First-principles data

hybrid DFT (HSE06) predicts that B on Si's site next to Ga on Si's site in diamond cubic Si (Fd-3m) (charge -1, spin 1/2, about C3v symmetry, nucleus: B with 3 Si at 2.05 Å and 1 Ga at 2.32 Å, part of the defect and with the most spin) (remark: probably depends on the cell's size; in a test radical the isotropic part was over 25% off the all-electron value) has a principal ¹¹B hyperfine value (smallest in size) of 3.53 MHz, a principal ¹¹B hyperfine value (middle in size) of 3.53 MHz, a principal ¹¹B hyperfine value (largest in size) of 46.6 MHz and a core-polarization part of the isotropic ¹¹B hyperfine coupling of -19.3 MHz.
r2SCAN+rVV10 predicts that wurtzite Al0.75Sc0.25N with La on 12.5% of the cation sites (stress-free, one quasi-random Al30Sc12La6N48 cell) has a mean Bader charge of Al of 2.48 e, a mean Bader charge of La of 1.81 e, a mean Bader charge of Sc of 1.88 e and a mean Bader charge of N of -2.25 e.
RPBE on rescaled r2SCAN geometries gives a self-supporting film (orientation (111), thickness 0.51 nm) of CoSi (cobalt monosilicide) (P213) (8 atomic layers thick, inequivalent surfaces, Co termination on top, cleaved 0.71 Å above the next Si plane, current in the [1-21] direction at 300 K) (remark: not checked against measurements; a lower magnetic state may have been missed; functionals differ widely on its moments) a ballistic conductance per width (Fermi level shifted by -0.2 eV) of 1.78 G₀/nm, a ballistic conductance per width (Fermi level shifted by -0.1 eV) of 1.37 G₀/nm, a ballistic conductance per width (Fermi level shifted by +0.1 eV) of 2.99 G₀/nm and a ballistic conductance per width (Fermi level shifted by +0.2 eV) of 2.55 G₀/nm.
rev-vdW-DF2 predicts that the TS for inward diffusion of O at Rh(110) (1.6 oxygen atoms nm⁻², on the path linking the energetically preferred shallow (≤ 2.15 Å) and deeper (2.15–4.3 Å) subsurface positions) has a vibrational frequency of O in the fixed host (lower of two modes across the path) of 432 cm⁻¹ and a vibrational frequency of O in the fixed host (higher of two modes across the path) of 608 cm⁻¹.
scalar-relativistic PBE0 gives a pair of neutral La and Ir atoms in vacuum (lowest potential curve found, separated-atom asymptote set to zero) (remark: not checked against measurements) an interaction energy (0.4 Å apart) of 9049.3 eV, an interaction energy (0.45 Å apart) of 6306.7 eV, an interaction energy (0.5 Å apart) of 4545.7 eV, an interaction energy (0.6 Å apart) of 2504.4 eV, an interaction energy (0.7 Å apart) of 1431.3 eV and an interaction energy (0.8 Å apart) of 853.6 eV.
RPBE-D3//r2SCAN+rVV10 predicts that GaEt3 adsorbed on AlN(0001), with NH2 on three in four of the top Al atoms and NH3 on the rest (non-dissociative adsorption, θ = 1.00 nm⁻²) (remark: not checked against measurements; the slab has an unscreened polarization field) has an adsorption energy (negative if bound) of -0.86 eV.
hybrid DFT (HSE06) gives the F-N pair (FO–NO) in baddeleyite-type hafnium(IV) oxide (charge -1, spin 1/2, on the O site with 4 Hf at a mean 2.20 Å and the O site with 3 Hf at a mean 2.08 Å, about C1 symmetry, nucleus: Hf with 7 O at 2.04 to 2.24 Å, 3.53 Å from the atom with the most spin) (remark: hardly checked against measurements for such a metal; the orbital term is left out, and may be large; the isotropic part lacks core polarization) an isotropic ¹⁷⁷Hf hyperfine coupling a of 11.2 MHz and an axial ¹⁷⁷Hf hyperfine coupling b (A∥ = a + 2b) of -0.35 MHz.
hybrid DFT (HSE06) predicts that Al on Ga's site next to N on O's site in InGaZnO4 (P2/m) (Ga and Zn ordered in rows, charge +2, spin 1/2, on the O site with 2 Ga and 2 Zn at a mean 1.99 Å, about Cs symmetry, nucleus: Ga with 5 O at 1.87 to 2.17 Å, 4.23 Å from the atom with the most spin, mean of 2 alike) (remark: the isotropic part lacks core polarization) has an isotropic ⁶⁹Ga hyperfine coupling a of -2.31 MHz and an axial ⁶⁹Ga hyperfine coupling b (A∥ = a + 2b) of 0.20 MHz.